Computed values

We ran MACE-MPA-0 (machine-learned potential) on Nb4ZrN5 in R-3m and found that its volume is 11.3 Å³ per atom.
When orthorhombic SnPbO$_3$ in #38 is calculated with LDA (remark: without LO-TO splitting), the top optical phonon is 675 cm⁻¹.